Computed values

SiC (No. 216), Ti_Si at the ISF on the (111) plane, charge 0, relative to its site in the bulk / PBEsol on rescaled r²SCAN geometries (VASP) (remark: not checked against measurements) / site energy (0.3 Å from the fault's middle towards the cation face, in hexagonal stacking) -0.062 eV / site energy (2.2 Å from the fault's middle towards the anion face, in hexagonal stacking) 0.002 eV / site energy (2.8 Å from the fault's middle towards the cation face, in cubic stacking) -0.071 eV
Ge (Fd-3m), interstitial Ni at the extrinsic stacking fault on (111), charge 0, relative to its lowest site in the bulk / HSE06 on r²SCAN geometries (VASP) (remark: not checked against measurements) / site energy (1.6 Å from the fault's middle, beside 6 Ge) -0.089 eV / site energy (3.3 Å from the fault's middle, beside 6 Ge) -0.111 eV